Computed values

Within binary-encounter-Bethe (BEB) theory on G0W0 levels//ωB97X-D3(BJ), gaseous Mg(allyl) (name: (allyl)magnesium) (remark: not checked against measurements) is found to have a total electron-impact ionization cross section at 8 eV of 0.403 Å², a total electron-impact ionization cross section at 10 eV of 1.56 Å², a total electron-impact ionization cross section at 12 eV of 2.53 Å², a total electron-impact ionization cross section at 15 eV of 4.17 Å², a total electron-impact ionization cross section at 20 eV of 6.75 Å² and a total electron-impact ionization cross section at 30 eV of 9.96 Å².
gaseous Mo(NMe2)3 (name: tris(dimethylamido)molybdenum) was studied in binary-encounter-Bethe (BEB) theory on G0W0 levels//ωB97X-D3(BJ) (remark: not checked against measurements), where its total electron-impact ionization cross section at 8 eV equals 0.260 Å², its total electron-impact ionization cross section at 10 eV equals 1.85 Å², its total electron-impact ionization cross section at 12 eV equals 3.59 Å², its total electron-impact ionization cross section at 15 eV equals 7.07 Å², its total electron-impact ionization cross section at 20 eV equals 14.4 Å² and its total electron-impact ionization cross section at 30 eV equals 24.5 Å².
Within binary-encounter-Bethe (BEB) theory on G0W0 levels//ωB97X-D3(BJ), gaseous Rh(allyl)(CO)2 (name: (allyl)dicarbonylrhodium) (remark: not checked against measurements) is found to have a total electron-impact ionization cross section at 8 eV of 0.00819 Å², a total electron-impact ionization cross section at 10 eV of 0.639 Å², a total electron-impact ionization cross section at 12 eV of 1.83 Å², a total electron-impact ionization cross section at 15 eV of 3.78 Å², a total electron-impact ionization cross section at 20 eV of 7.90 Å² and a total electron-impact ionization cross section at 30 eV of 14.2 Å².
Within binary-encounter-Bethe (BEB) theory on Hartree-Fock orbitals with an ωB97M-V threshold, gaseous AsH(NEtMe)2 (name: bis(ethylmethylamino)arsine) (remark: not checked against measurements) is found to have a total electron-impact ionization cross section at 8 eV of 0.0477 Å², a total electron-impact ionization cross section at 10 eV of 0.482 Å², a total electron-impact ionization cross section at 12 eV of 1.39 Å², a total electron-impact ionization cross section at 15 eV of 3.37 Å², a total electron-impact ionization cross section at 20 eV of 8.55 Å² and a total electron-impact ionization cross section at 30 eV of 16.5 Å².